Ba4Pu3O10 (I4/mmm) was studied in r²SCAN, where its effective mass of electrons equals 4.00 m₀.